DFT results

monoclinic V2NbCN2 (Pm, no. 6) by MACE-MPA-0 (machine-learned potential) => G_Hill 77.55 GPa, Young's modulus (Voigt–Reuss–Hill average) 212.3 GPa
cubic ScPdSb (F-43m, no. 216), at the lattice parameters of ScNiSb by PET-OMAD-S (machine-learned potential) => G_Hill 59.24 GPa, Young's modulus (Voigt–Reuss–Hill average) 160.6 GPa, c11 251.2 GPa, c12 152.4 GPa, c44 66.87 GPa, polycrystalline Poisson's ratio ν (Hill average) 0.356
monoclinic In2Sc3N5 (C2/m, no. 12) by MACE-MPA-0 (machine-learned potential) => G_Hill 115.1 GPa, Young's modulus (Voigt–Reuss–Hill average) 283.7 GPa
rhombohedral Sc2Ga2AlN5 (R3m, no. 160) by MACE-MPA-0 (machine-learned potential) => G_Hill 105.1 GPa, Young's modulus (Voigt–Reuss–Hill average) 271.1 GPa, c11 413.1 GPa, c12 151.1 GPa, c13 95.78 GPa, c33 423.3 GPa
Sc5Al2N7 (C2/m) by SevenNet-l3i5 (machine-learned potential) => G_Hill 132.7 GPa, Young's modulus (Voigt–Reuss–Hill average) 327.6 GPa, polycrystalline Poisson's ratio ν (Hill average) 0.235, longitudinal sound speed in the polycrystalline material 9.606 km s⁻¹, shear sound speed (polycrystalline) 5.657 km s⁻¹, elastic Debye temperature θD 844.9 K
WSeTe (P-3m1) by rVV10 => G_Hill 30.78 GPa, Young's modulus (Voigt–Reuss–Hill average) 75.35 GPa, c11 146.4 GPa, c12 29.76 GPa, c13 13.97 GPa
cubic perovskite KTaO3 by r²SCAN => G_Hill 135.3 GPa, Young's modulus (Voigt–Reuss–Hill average) 334.0 GPa, highest Γ-point phonon frequency of the simulation cell 929.1 1/cm, polycrystalline Poisson's ratio ν (Hill average) 0.234, longitudinal sound speed in the polycrystalline material 7.458 km s⁻¹, shear sound speed (polycrystalline) 4.395 km s⁻¹; vs expt.: shear modulus = 124 GPa, Young's modulus = 316 GPa, Poisson's ratio = 0.27
cubic Ga4As3P (P-43m, no. 215) by GFN1-xTB (tight binding) => G_Hill 31.85 GPa, Young's modulus (Voigt–Reuss–Hill average) 81.33 GPa, c11 91.26 GPa, c12 45.51 GPa, c44 39.75 GPa, polycrystalline Poisson's ratio ν (Hill average) 0.277